Computed values

Within r²SCAN with spin–orbit coupling, Ti3FeCo4 (#123) is found to have a spin magnetisation of 0.84 T.

Li2MgSiS4 (#31) was studied in r2SCAN, where its hole mass (along a) equals 0.71 m_e, its hole mass (along c) equals 4.0 m_e and its hole mass (along b) equals 45 m_e.

BiCrSe3 (#11) was studied in r²SCAN+rVV10, where its quadrupole coupling size (Cr) equals 2.49 MHz and its highest NQR line (Cr) equals 1.37 MHz.

Within r²SCAN+rVV10, Tl4PaU3S12 (#229) is found to have an energy above hull of 51 meV/atom, a cohesive energy of 4.80 eV/atom, a density of 6.42 g/cm³ and a formation energy with spin-orbit coupling of -1.214 eV/atom.

Within r2SCAN, Cr2PdAu6 (#12) is found to have a bulk modulus of 145 GPa.

MnPdAu4 (#12) was studied in r2SCAN, where its log moment slope with log volume equals 0.25 and its hydrostatic bulk modulus equals 140 GPa.

Y4GeSiTe2 (#10) was studied in HSE06, where its calculated band gap equals 0.00 eV.

Within r²SCAN+rVV10, C5H11N2O5P (P-1) is found to have an electron effective mass of 5.60 m_e.

Within r²SCAN+rVV10, Cs3Sc3ZrS8 (R-3m) is found to have a calculated least direct gap of 1.68 eV.

Within HSE06, RbK(OH)2 (#87) is found to have a calculated band gap of 5.76 eV.

Rh3PdGe4 (#6) was studied in r2SCAN, where its electrons per atom (filled shells, Rh 4d) equals 8.4, its band centre from the Fermi level (filled shells, Rh 4d) equals -2.79 eV, its electrons per atom (filled shells, Pd 4d) equals 9.2, its band centre from the Fermi level (filled shells, Pd 4d) equals -3.71 eV, its electrons per atom (filled shells, Ge 4s) equals 1.4 and its band centre from the Fermi level (filled shells, Ge 4s) equals -8.97 eV.

FeSn2F6 (#2) was studied in r²SCAN+U+rVV10, where its mean spins with what they induce (Fe) equals 4 μB.